First-principles data

Pt3SSe5, Sb_S center in a sheet, on 1 of 4 sublattice sites by PBEsol (remark: doubtful) → work function 5.47 eV